Simulation summary

compound  space group  theory  formation energy per atom [eV atom⁻¹]
AgTiS2  No. 194  r²SCAN  -1.06
AlSb(BO3)2  No. 5  rev-vdW-DF2  -2.40
TmBiO3  No. 161  HSE  -2.42
cation-ordered rock-salt lithium orthoniobate  -  r²SCAN+rVV10  -2.66